Calculated properties

compound; space group; system; theory; remark; result
CaZnMo2O8; I-4; -; DFT-r2SCAN; doubtful; direction-averaged hole mass m_h (harmonic mean) 2.052 m₀
ScInSb2Se6; Pm; -; HLE16; -; direction-averaged hole mass m_h (harmonic mean) 0.826 m₀
HgGePAs; I212121; -; MGGAC; -; direction-averaged hole mass m_h (harmonic mean) 0.131 m₀
Rb4ClBr3; Pm-3m; -; vdW-DF2; -; "direction-averaged hole mass m_h (harmonic mean) 1.452 m₀; Voigt–Reuss–Hill shear modulus 7.48 GPa; Young's modulus E in the Hill approximation 19.27 GPa; C11 37.98 GPa; C12 3.73 GPa"
GaSiO3; P-31m; -; DFT-r2SCAN; doubtful; direction-averaged hole mass m_h (harmonic mean) 1.117 m₀
Na4HClBr2; P2/m; -; DFT-r2SCAN; -; direction-averaged hole mass m_h (harmonic mean) 2.295 m₀
BaLaAuS2Se; Cmcm; -; DFT-PBEsol; -; direction-averaged hole mass m_h (harmonic mean) 0.547 m₀
Mg2Zn2S3Te; Amm2; -; optB86b-vdW; -; direction-averaged hole mass m_h (harmonic mean) 0.418 m₀
Cs5AuO2Se; P4/mmm; -; LAK; doubtful; direction-averaged hole mass m_h (harmonic mean) 1.956 m₀
Zn2CaAs2; P-3m1; (0001) in-plane biaxial strain of -3%; WC; -; direction-averaged hole mass m_h (harmonic mean) 0.151 m₀
AgZn2AlS4; I-42m; -; DFT-PBEsol; -; "direction-averaged hole mass m_h (harmonic mean) 0.531 m₀; Voigt–Reuss–Hill shear modulus 28.06 GPa; Young's modulus E in the Hill approximation 75.08 GPa; C11 100.5 GPa; C12 65.21 GPa"
ordered Ba0.5Sr1.5MgSb1.5As0.5; Cm; -; DFT-r2SCAN; -; "direction-averaged hole mass m_h (harmonic mean) 0.516 m₀; largest normal-mode wavenumber at the simulation cell's Brillouin-zone center 245.6 1/cm; mixing energy relative to BaSr3Mg2Sb4 and BaSr3Mg2As4 in the Cm structure 5.876 meV per atom"
BiZnSrNa; F-43m; -; DFT-PBEsol; doubtful: the gap is so narrow that the bands may be inverted; direction-averaged hole mass m_h (harmonic mean) 0.211 m₀
Pd2MnO6; P-31m; -; rVV10; -; "direction-averaged hole mass m_h (harmonic mean) 3.104 m₀; Voigt–Reuss–Hill shear modulus 45.49 GPa; Young's modulus E in the Hill approximation 113.7 GPa; C11 308.1 GPa; C12 78.41 GPa; C13 27.59 GPa"
PbGeSeTe; R3m; -; MVS; -; direction-averaged hole mass m_h (harmonic mean) 0.165 m₀
GaAgTe2O8; C2/m; -; DFT-PBEsol; doubtful: the gap is so narrow that the bands may be inverted; direction-averaged hole mass m_h (harmonic mean) 3.613 m₀
Na3Ta2BiO9; P-3m1; -; DFT-PBEsol; doubtful; direction-averaged hole mass m_h (harmonic mean) 1.526 m₀
LiKTe; P4/nmm; -; DFT-PBEsol; doubtful; direction-averaged hole mass m_h (harmonic mean) 0.611 m₀
BiInLu2O6; R3; -; rev-vdW-DF2; -; direction-averaged hole mass m_h (harmonic mean) 2.820 m₀
WZnS4; C2/c; -; TASK; doubtful: the gap is so narrow that the bands may be inverted; direction-averaged hole mass m_h (harmonic mean) 0.214 m₀
ordered Al0.2Ga0.8Sb0.4As0.6; Cm; -; DFT-r2SCAN; -; "direction-averaged hole mass m_h (harmonic mean) 0.120 m₀; largest normal-mode wavenumber at the simulation cell's Brillouin-zone center 352.2 1/cm; mixing energy relative to Al5Sb2As3 and Ga5Sb2As3 in the Cm structure -2.513 meV per atom"
RbCsHOCl; P1; -; DFT-PBEsol; doubtful; direction-averaged hole mass m_h (harmonic mean) 1.957 m₀
NaGeAs; P63mc; -; M11-L; -; direction-averaged hole mass m_h (harmonic mean) 0.433 m₀
Pb3SSe2; P-3m1; -; DFT-r2SCAN; doubtful; direction-averaged hole mass m_h (harmonic mean) 0.139 m₀
ordered MgSnP0.5As1.5; C2; -; DFT-r2SCAN; -; direction-averaged hole mass m_h (harmonic mean) 0.225 m₀
Au3Rb2KCs3Cl3; Cm; -; DFT-PBEsol; doubtful; direction-averaged hole mass m_h (harmonic mean) 3.529 m₀
BiGa2AsO8; Cmmm; -; DFT-r2SCAN; -; direction-averaged hole mass m_h (harmonic mean) 1.541 m₀
NbInMg4O8; F-43m; -; DFT-PBEsol; -; "direction-averaged hole mass m_h (harmonic mean) 0.988 m₀; Voigt–Reuss–Hill shear modulus 60.04 GPa; Young's modulus E in the Hill approximation 156.8 GPa; C11 186.0 GPa; C12 109.0 GPa"
Fr2AsIBr4; I4mm; -; r2SCAN+SOC; -; direction-averaged hole mass m_h (harmonic mean) 1.755 m₀
HgMgZnS3; Cm; -; DFT-r2SCAN; -; "direction-averaged hole mass m_h (harmonic mean) 0.466 m₀; largest normal-mode wavenumber at the simulation cell's Brillouin-zone center 362.0 1/cm; mixing energy relative to HgZn2S3 and HgMg2S3 in the R3m structure 5.597 meV per atom"
H8PNF2; F-43m; -; TASK; doubtful; direction-averaged hole mass m_h (harmonic mean) 2.891 m₀
BiSnF5; C2/c; -; WC; -; direction-averaged hole mass m_h (harmonic mean) 0.652 m₀